Simulation summary

Co4IrFe (Pmmm) by DFT (PBEsol) (remark: not the ground state) → lattice constant a 2.554 Å, lattice constant b 3.471 Å, lattice constant c 7.558 Å
Pd5CrP (P4/mmm), neutral V_Pd center (12-fold site), 28 atoms/cell by HSE06 hybrid DFT → density of states within about 0.4 eV of the Fermi level 0.318 states/eV per atom, spin polarisation near the Fermi level 38.97 %, net spin moment of the cell 15.14 μB, largest spin moment on one atom 3.711 μB
CoCd3O4 (Pm-3m) by PET-OMat-S (machine-learned potential) (remark: not the ground state; doubtful: the cell and its end members may not have kept one structure) → energy of mixing from CdO and CoO in the Fm-3m structure 88.67 meV/atom
PrKO2 (R-3m), (11-20)-oriented surface, 3.6 Å thick layer by HSE06 hybrid DFT (remark: doubtful: the result may have an error that comes from the set-up or the analysis) → largest spin moment on one atom 1.799 μB
La2InScSe6 (Pm) by MACE-MPA-0 (machine-learned potential) → volume 29 Å³/atom
Sn3Pd3Mg2 (P6_3/mcm), (10-11)-oriented surface, 10.9 Å thick layer by DFT (PBEsol) → surface energy 0.8 J/m2
KHfO3 (C2/c), (110) surface, 7.7 Å film by SevenNet-l3i5 (machine-learned potential) → surface energy 0.3 J/m2
GaNiPtSc (P6_3mc) by HSE06 hybrid DFT (remark: doubtful: it includes the strain energy of another functional's geometry) → formation energy -0.9 eV/atom
LaRhGa (P63/mmc), (11-20) surface, 4.4 Å film by DFT (PBEsol) (remark: doubtful) → density of states within about 0.2 eV of the Fermi level 0.744 states/eV per atom
LuNaSe2 (R-3m) by HSE12 → computed smallest direct gap 4.273 eV
Al2GaTe3 (C2/m), 2D sheet, 1 ML by DFT-LDA → electron affinity 3.3 eV
Sr2Ta2O7 (C2/m), (110) surface, 16.7 Å film by r2SCAN+D3(BJ) → electron affinity 1.8 eV
Nb2O5 (Pmmn) by HSE06+D3 → density 4.588 g/cm³, mean distance to the nearest neighbour 1.844 Å, lattice constant a 3.797 Å, lattice constant b 12.86 Å, lattice constant c 3.940 Å, mean distance from Nb to its 5 nearest neighbours 1.957 Å [measured: Nb2O5 (phase not stated): density 4.47 g/cm³ (theoretical (fully dense))]
FeB4 (Pnnm), C_B center (6-fold site), 1 out of 32 by GAM → density of states within about 0.4 eV of the Fermi level 0.307 states/eV per atom
Pt2Al (Fm-3m), Ir substituting for Pt, 1 in 16 by SCAN+rVV10 (remark: doubtful: it includes the strain energy of another functional's geometry) → substitution energy 1.2 eV
Zn4CuIr3 (I4/mmm), (100)-oriented surface, 4.2 Å thick layer by DFT (PBEsol) → surface energy 1.8 J/m2
Ag2CaSiSe4 (I222), (100)-oriented surface, 10.6 Å thick layer by r2SCAN meta-GGA → mean distance to the nearest neighbour 2.478 Å, distance between the film's outermost nuclei 9.849 Å, shortest distance between two atoms 2.283 Å
AlTa2C MAX phase (P6_3/mmc), Sc_Ta center, 1 out of 16 by rMS-RPBEl → density of states within about 0.4 eV of the Fermi level 0.294 states/eV per atom
Hg2SiS4 (I-4), Ga substituting for Hg (site 2 of 2), 1 in 10 by PET-OMAD-S (machine-learned potential) → substitution energy -1.0 eV
Sc2NS (P6_3/mmc), (11-20)-oriented surface, 6.6 Å thick layer by r2SCAN+D3(BJ) → density of states within about 0.2 eV of the Fermi level 0.522 states/eV per atom
SnIn2La (P4/mmm), Ba_La center, 1 out of 8 by r2SCAN+SOC → substitution energy 1.0 eV
D022 Al3V, Ga_Al center (site 1 of 2), 1 out of 27 by DFT-LDA → density of states within about 0.4 eV of the Fermi level 0.306 states/eV per atom
AsSeCl (P6_3mc) by r2SCAN+D3(BJ) → electron effective mass 0.31 m_e
Mg2ZnSn5O8 (Pmm2), Sb substituting for Mg (site 2 of 2), 1 in 4 by MACE-MPA-0 (machine-learned potential) (remark: doubtful: it includes the strain energy of another functional's geometry) → substitution energy 2.8 eV
W3TaS2Se6 (P3m1), N_S center (site 2 of 2), 1 out of 6 by DFT-LDA → density of states within about 0.4 eV of the Fermi level 0.255 states/eV per atom
Sn4TaTi (I4/mcm) by HSEsol → density of states within about 0.4 eV of the Fermi level 0.441 states/eV per atom
U3O8 (Cmmm), (100) surface, 10.4 Å film by DFT (PBEsol) (remark: doubtful) → density of states within about 0.2 eV of the Fermi level 1.084 states/eV per atom, spin polarisation near the Fermi level 97.96 %
Bi2MnMgS4Cl2 (C2/m), neutral H_i center, 30 atoms/cell by DD-r2SCANH (remark: not the ground state) → computed widest gap near the Fermi level 2.084 eV, computed gap between filled and empty levels 2.084 eV, net spin moment of the cell 14 μB, largest spin moment on one atom 4.541 μB
La4YIn5 (P4/mmm), (110) surface, 10.8 Å film by HSE06 hybrid DFT → density of states within about 0.2 eV of the Fermi level 0.536 states/eV per atom
Na5NpO6 (C2/m), neutral Na vacancy (site 2 of 3), 36-atom cell, from the pure elements by r2SCAN meta-GGA → formation energy 4.3 eV
ordered Cd0.375Hg0.25Zn0.375S (P3m1), neutral Cd_Zn center (site 3 of 3), pure-element reservoirs, 48-atom supercell by r2SCAN meta-GGA → formation energy 0.1 eV
HfZrO4 (I41md) by DFT (PBEsol) → formation energy -3.5 eV/atom